Simulation summary

formula & system & method & remark & result \\
\hline
HfO$_{2}$ in the monoclinic P21/c structure, Al content 6.25% of cation sites, oxygen-vacancy content 1.56% compensating and 1.56% uncompensated, per oxygen site & cell and ions relaxed to zero stress, single Hf$_{30}$Al$_{2}$O$_{62}$ SQS cell & PBEsol & not checked against measurements & mean static permittivity (at fixed strain) 18.0; mean optical permittivity 5.00; lowest principal static permittivity (at fixed strain) 15.1; middle principal static permittivity (at fixed strain) 18.4; highest principal static permittivity (at fixed strain) 20.4 \\
amorphous In-Ga-O with In:Ga = 1:1 & O atom (bonded to 2 In and 1 Ga at 1.94 to 2.19 Å), quenched, defect-free, sample ID 1 & LAK on r²SCAN geometries & such values missed their lab check; a learned potential made the glass & quadrupole coupling C_Q of ¹⁷O -4.02 MHz \\
aqueous reaction Si(NH$_{2}$)$_{3}$-NH$_{2}$ + F⁻ + NH$_{4}$⁺ (Si–N cleavage, silicon nitride cluster model) & 3 more waters included explicitly, 1 mol dm⁻³ etchant with its components already associated, proceeds associatively & r²SCAN-D4/SMD//B3LYP-D4 & this method missed its lab check; ωB97M-V's Si-N barriers are far below those from measured etch rates & Gibbs energy barrier at 25 °C (largest rise from the reactants or any minimum reached first) 37.0 kJ/mol; log10 of the Eyring rate per bond in s⁻¹ (25 °C, 1 mol/L of preassociated etchant) 6.3 \\
low-density amorphous structure of InGaZnO$_{4}$ at 5.53 grams per cubic centimetre & O atom (bonded to 1 In, 1 Ga and 2 Zn at 1.86 to 2.31 Å), quenched, defect-free, sample ID 2 & HSE06 on r²SCAN geometries & such values missed their lab check; a learned potential made the glass & quadrupole coupling C_Q of ¹⁷O 3.81 MHz \\